First-principles data

Crystal, Symmetry, Case, Theory, Remark, Result
tetragonal NbO4V, I4_1md, -, "r²SCAN+U with independent particles and r²SCAN+U's gap, where absorption reaches 1 per μm", "by direct transitions alone, 0.07 eV above the indirect gap", photon energy at which absorption reaches 1 per μm 1.18 eV
monoclinic BeMgO8Ti2V2, P2_1, -, "r²SCAN+U with independent particles and r²SCAN+U's gap, where absorption reaches 1 per μm", -, photon energy at which absorption reaches 1 per μm 0.68 eV
WMo2O6, P-31m, -, "r²SCAN+U with independent particles and r²SCAN+U's gap, where absorption reaches 1 per μm", "by direct transitions alone, 0.16 eV above the indirect gap", photon energy at which absorption reaches 1 per μm 2.03 eV
trigonal Mo3S16Te6W8, P321, -, "r²SCAN with independent particles and HSE06's gap, where absorption reaches 1 per μm", -, photon energy at which absorption reaches 1 per μm 1.38 eV
hexagonal tungsten(IV) sulfide, P-62c, -, "r²SCAN with independent particles and HSE06's gap, where absorption reaches 1 per μm", "by direct transitions alone, 0.91 eV above the indirect gap", photon energy at which absorption reaches 1 per μm 2.55 eV
monoclinic O14Si4SrTa2, Cm, "gap: HSE06, wavelength: 589, thickness: 500", "r²SCAN with independent particles and HSE06's gap, where absorption reaches 1 per μm", -, photon energy at which absorption reaches 1 per μm 5.56 eV
orthorhombic Au3Ga4NaS8, Pbam, "gap: own, wavelength: 589, thickness: 500", "r²SCAN with independent particles and r²SCANh's gap, where absorption reaches 1 per μm", -, photon energy at which absorption reaches 1 per μm 2.80 eV
Tl4BaS7, Pmn21, -, "an independent-particle absorption spectrum (r²SCAN+rVV10, shifted to HSE06's gap)", "by direct transitions alone, 0.14 eV above the indirect gap", photon energy at which absorption reaches 1 per μm 1.75 eV
rutile (titanium(IV) oxide), -, -, "r²SCAN with independent particles and HSE06's gap, where absorption reaches 1 per μm", 0.49 eV above the gap, photon energy at which absorption reaches 1 per μm 3.93 eV
monoclinic HfO6Pb2Ti, P2_1/c, "gap: HSE06, wavelength: 532, thickness: 500", "r²SCAN with independent particles and HSE06's gap, where absorption reaches 1 per μm", 0.61 eV above the gap, photon energy at which absorption reaches 1 per μm 4.10 eV
LiGaAs4, P21/c, "gap: G0W0, wavelength: 589, thickness: 30", "r²SCAN+rVV10 with independent particles and G0W0's gap, where absorption reaches 1 per μm", "by direct transitions alone, 0.42 eV above the indirect gap", photon energy at which absorption reaches 1 per μm 2.04 eV
triclinic CsNbO13Ti3Zr2, P-1, "gap: HSE06, wavelength: 589, thickness: 500", "r²SCAN with independent particles and HSE06's gap, where absorption reaches 1 per μm", -, photon energy at which absorption reaches 1 per μm 5.12 eV
cubic hafnium monosilicide, F-43m, -, "an independent-particle absorption spectrum (r²SCAN, shifted to G0W0's gap)", -, photon energy at which absorption reaches 1 per μm 0.51 eV; calculated height of the onset of absorption above the band gap 0.00 eV; birefringence at 589 nm 0.000; refractive index at 589 nm 4.74
La5W2O12, C2/m, -, "r²SCAN+U with independent particles and r²SCAN+U's gap, where absorption reaches 1 per μm", 0.38 eV above the gap, photon energy at which absorption reaches 1 per μm 1.40 eV
triclinic B9C12Cu4I5LiN9, P1, "gap: HSE06, wavelength: 589, thickness: 500", "r²SCAN+rVV10 with independent particles and HSE06's gap, where absorption reaches 1 per μm", -, photon energy at which absorption reaches 1 per μm 0.93 eV
monoclinic Cs4Pr2S4Se3, P2, "gap: HSE06, wavelength: 589, thickness: 500", "r²SCAN with independent particles and HSE06's gap, where absorption reaches 1 per μm", "by direct transitions alone, 0.21 eV above the indirect gap", photon energy at which absorption reaches 1 per μm 2.07 eV
tetragonal NbO4Ti, I4_1md, "gap: HSE06, wavelength: 589, thickness: 500", "r²SCAN+U with independent particles and HSE06's gap, where absorption reaches 1 per μm", -, photon energy at which absorption reaches 1 per μm 1.69 eV
monoclinic tin(II) tungstate, P2/c, -, "r²SCAN+U with independent particles and r²SCAN+U's gap, where absorption reaches 1 per μm", "by direct transitions alone, 0.06 eV above the indirect gap", photon energy at which absorption reaches 1 per μm 2.59 eV
InGaSe2, P63mc, -, "r²SCAN with independent particles and HSE06's gap, where absorption reaches 1 per μm", -, photon energy at which absorption reaches 1 per μm 1.44 eV
GaO, P42/m, -, "r²SCAN with independent particles and HSE06's gap, where absorption reaches 1 per μm", "by direct transitions alone, 0.36 eV above the indirect gap", photon energy at which absorption reaches 1 per μm 3.80 eV
LaTa7O19, P-6c2, -, "r²SCAN with independent particles and HSE06's gap, where absorption reaches 1 per μm", -, photon energy at which absorption reaches 1 per μm 4.99 eV
rhombohedral AgS3U, R-3, -, "r²SCAN with independent particles and HSE06's gap, where absorption reaches 1 per μm", "by direct transitions alone, 0.09 eV above the indirect gap", photon energy at which absorption reaches 1 per μm 2.01 eV
rhombohedral molybdenum dioxydichloride, R32, -, "r²SCAN with independent particles and HSE06's gap, where absorption reaches 1 per μm", "by direct transitions alone, 0.12 eV above the indirect gap", photon energy at which absorption reaches 1 per μm 3.56 eV
orthorhombic O6PoTi2, Pbcn, "gap: HSE06, wavelength: 589, thickness: 500", "r²SCAN with independent particles and HSE06's gap, where absorption reaches 1 per μm", "by direct transitions alone, 0.16 eV above the indirect gap", photon energy at which absorption reaches 1 per μm 4.06 eV